First-principles data

[rVV10] BaBi2O4 (C2/m), -1.2% biaxial strain in the (100) plane: calculated bandgap energy = 2.34 eV
[DFT (PBEsol)] tetragonal AlCaSr (P4/nmm, tetragonal): calculated bandgap energy = 0.00 eV
[rVV10] tetragonal Al2CaSe4 (I422, tetragonal): calculated bandgap energy = 2.69 eV
[r2SCAN meta-GGA] cubic Pd3Zr (Pm-3m, cubic), in the TiPd3 lattice: calculated bandgap energy = 0.00 eV
[HSE06 hybrid DFT] monoclinic AlLaSeS (Pm, monoclinic), +1.6% (001) biaxial strain, out-of-plane dimension fixed: calculated bandgap energy = 0.83 eV
[HSE06 hybrid DFT] AlBNP (Pmm2), -3% biaxial strain in the (010) plane: calculated bandgap energy = 0.00 eV
[GW (G0W0@r2SCAN)] monoclinic ordered In0.4Ga0.6P0.8Sb0.2 (Cm, monoclinic): calculated bandgap energy = 1.41 eV
[DFT (PBEsol)] cubic CdPt4Ba (F-43m, cubic), (001) biaxial strain, ε = -1%: calculated bandgap energy = 0.00 eV
[DFT-LDA] monoclinic ordered Cs1.5K0.5AuAs0.5P0.5 (Pm, monoclinic), (001) biaxial strain, ε = -2%: calculated bandgap energy = 0.67 eV
[SOGGA] tetragonal ZnCuTi (P4mm, tetragonal): calculated bandgap energy = 0.00 eV
[HISS] MgAg2SiTe4 (I-4): calculated bandgap energy = 2.24 eV
[DFT (PBEsol)] tetragonal Al2CuAgSe4 (I-4, tetragonal), external pressure of 4 GPa: calculated bandgap energy = 1.14 eV
[TASK] Ti2PtNiSi2 (Pmn21): calculated bandgap energy = 0.00 eV
[HSE06 hybrid DFT] TiTaIr2 (Pm): calculated bandgap energy = 0.00 eV
[WC] rhombohedral TlAgSe2 (R-3m, rhombohedral), (11-20) biaxial strain, ε = +2.4%: calculated bandgap energy = 0.00 eV [observed: unstrained TlAgSe2 (phase not stated): band gap = 0.72 eV]
[DFT (PBEsol)] orthorhombic CdSi (Cmcm, orthorhombic): calculated bandgap energy = 0.00 eV